The (111) surface of diamond-cubic Ge in Fd-3m (13.3 Å film, hydrogen-capped) was studied in LDA, where its conduction band minimum below the vacuum level equals 3.40 eV.